Simulation summary

At the r2SCAN+rVV10 on r2SCAN geometries level, cleavage fracture on (101) planes in Pt2Si (I4/mmm) (cut between atomic planes 1.64 Å apart, with Pt outermost on both sides) (remark: not checked against measurements) shows a work of cleavage into two relaxed (1×1) surfaces of 3.40 J/m2, an unrelaxed work of separation (both surfaces combined) of 3.92 J/m2 and a maximum traction under rigid separation (estimated at the r2SCAN peak-traction opening) of 26.4 GPa. At the r2SCAN level, the Cr_i defect in beta-MoSi2 (remark: this charge state isn't settled) shows a d_min(Cr–Si), q = 0 of 2.07 Å and a d_min(Cr–Si), q = -2 of 2.09 Å. According to HSE06, Heusler ScPd2Sn (crystal structure from r2SCAN) has a ρ₀λ product (constant mean free path approximation) of 13.7 ×10⁻¹⁶ Ω m². According to optB88-vdW//rev-vdW-DF2, CH3C(O)CHC(CH2)O adsorbed on Ni(111) (remark: the same calculation in rev-vdW-DF2 missed its lab check) has an energy of formation from CH4(g), H2O(g) and H2(g) of 4.61 eV. According to r2SCAN, an extra Ca atom in amorphous hydrogenated SiC (SiC:H) containing 42% H (charge q = +2, E_F − E_VBM = E_g/2, mean of the per-cell minimum-energy sites) (remark: not checked against measurements; the glass is a bond-switching model) has a dissolution energy relative to bulk Ca of 1.00 eV and a dissolution energy with respect to a free Ca atom of -1.10 eV. According to r2SCAN+rVV10//rev-vdW-DF2, the reaction CH3NH2* → CH3* + NH2* on Hf/N-terminated HfN(100) (remark: the same calculation in rev-vdW-DF2 missed its lab check; the program warned about an electronic state) has an activation energy from the adsorbed reactant of 1.39 eV and a transition-state energy referenced to the vapor-phase reactant of 0.04 eV. According to HSE06, the B_C defect in 3C-SiC (3C polytype, charge 0, spin 1/2, about C1 symmetry, nucleus: Si with 3 C at 1.88 to 1.91 Å and 1 B at 1.93 Å, 1.93 Å from the atom with the most spin) has a local spin population from Voronoi analysis of 0.016 electrons, an atomic s spin population ρ_s (PAW sphere) of -0.001 electrons, an atomic p spin population ρ_p (PAW sphere) of 0.005 electrons and an atomic d spin population ρ_d (PAW sphere) of 0.008 electrons. At the transition-state theory on optB88-vdW//r2SCAN+rVV10 level, the reaction Ru(tmm)(CO)3 → C7H5O3Ru* + H* (by C-H scission; Ru(tmm)(CO)3 = tricarbonyl(trimethylenemethane)ruthenium) at a full inhibitor layer of butanal (bound by butanal → C4H7O* + ½ H2; 4.0 per nm²) on pristine W(110) (1.48 nm² slab cell, gas phase at 10 Pa) (remark: not checked against measurements; an unconfirmed saddle; the inhibitors move aside, over an unknown barrier; with estimated vibrations) shows a base-10 logarithm of the unimolecular rate constant from the adsorbed state in s⁻¹ at 250 °C of -10.2. According to LAK + defect scattering theory, Ar on Ag's site in Ag (Fm-3m) has a residual resistivity increase per at.% of defects, dilute limit of 4.78 μΩ cm per at.%. According to rev-vdW-DF2//r2SCAN+rVV10, MoCl5 adsorbed on a full inhibitor layer of butylphosphonic acid (bound by BuPO3H2 + OH* → PC4H10O3* + H2O; 3.4 per nm²) on a-TiO2 with an OH site density of 4.1 sites/nm² (1.46 nm² of surface per supercell) (remark: not checked against measurements; one patch of a glass that a learned potential made) has a molecular adsorption energy (negative if bound) of -0.69 eV. At the LAK on r2SCAN geometries level, an O atom (bonded to 2 In and 1 Ga; 3.23 Å from the defect) at an O vacancy holding two H (charge +2; as one H on metal and a hydroxyl; the missing O was bonded to 2 In and 1 Zn; nearest metals In at 2.0 Å, In at 2.3 Å, Zn at 2.7 Å, Ga at 3.4 Å and Ga at 3.6 Å) in non-crystalline InGaZnO4 (remark: such values missed their lab check; a learned potential made the glass; the structure isn't a minimum in HSE06) shows a ¹⁷O quadrupolar coupling constant C_Q of 3.48 MHz. At the RPBE//rev-vdW-DF2 level, the reaction MoCp2Cl2* + SiH3* → MoCp2Cl* + SiH3Cl* on Mo(110) (remark: the barrier may be far too high, as the path may not begin at the reactant's lowest pose; only an estimate, as no saddle converged) shows a ΔE‡ from the separately adsorbed reactants of 1.99 eV. At the HISS level, the Sb_Al defect in sapphire (Al2O3) (total magnetic moment 1 μB for q = -3 and 0 μB for q = -4, metastable configuration at q = -4) (remark: one charge is never the lowest (negative U); an unsure charge correction; such values missed their lab check) shows a vertical defect-to-conduction-band transition energy, initial charge -4 of 2.62 eV and a vertical optical emission energy, defect to valence band, charge -4 before capture of 6.83 eV. At the optB88-vdW//rev-vdW-DF2 level, Ir3Si5 (P21/c) shows a harmonic formation enthalpy at 298 K of -0.525 eV atom⁻¹. At the DD-PBE0 on HSE06 geometries level, a V_Si-Li_i pair in Si (charge +1, spin 1, about Cs symmetry, nucleus: Si with 3 Si at 2.31 to 2.35 Å and 1 Li at 2.46 Å, with the most spin, mean of 2 alike) (remark: the isotropic part lacks core polarization) shows an A_iso(²⁹Si) of -33.3 MHz and an axial component b of the ²⁹Si hyperfine tensor (A∥ = a + 2b) of -21.3 MHz. According to HSE06-D3(BJ)//r2SCAN+rVV10, the etch step (*O)2SiF2 + H2(g) → (*O)SiHF2 + *OH (H2 breaking the Si-O back bond) on α-quartz SiO2(0001) slab at a geminal hydroxyl coverage of 9.7 OH/nm² (simulation box with 1.44 nm² in-plane area) (remark: r2SCAN+rVV10 missed its lab check on barriers; a higher saddle may lie on the way; a lower path may exist) has an intrinsic activation barrier (referenced to the adsorbed reactants) of 2.50 eV, a ΔE_TS vs. isolated reactants of 2.41 eV and a backward barrier of 1.44 eV.